Task: estimate the r2SCAN+U result for Ba2FeO4 (I4/mmm).
Answer: volume 15 Å³ per atom

Task: estimate the r2SCAN shifted to the HSE06 gap result for Br2F4PtRb2 (I4/mmm).
Answer: refractive index at 589 nm (across c) 1.70 and refractive index at 589 nm (along c) 2.28

Q: What does r2SCAN+U+rVV10 give for AgFeBr4 (P-42c)?
A: The energy of formation is -0.5 eV per atom.

Q: What does r2SCAN+U+rVV10 give for Br5CuNaRb2 (Cmc21)?
A: The net moment is 0.1 μB per atom.

Q: What does DFT (r2SCAN) give for Ag5Au4Zn (P-1)?
A: The energy of formation is -0.1 eV per atom.

Task: estimate the DFT (r2SCAN) result for Ag2BGaO4 (I-4).
Answer: electron density of states mass 0.32 m_e, effective density of conduction states at 300 K 4.5e+18 per cm³, hole mass 4.2 m_e, hole density of states mass 12 m_e, effective density of valence states at 300 K 1.1e+21 per cm³ and distance to the next valence band 0.15 eV

Task: estimate the DFT (r2SCAN) result for Zr3TlIn2 (P4/mmm).
Answer: nearest neighbours (Zr–In) 3.12 Å and nearest neighbours (Tl–Tl) 3.17 Å

Q: What does DFT (r2SCAN) give for MgTi (P4/nmm)?
A: The net moment is 0.0 μB per atom.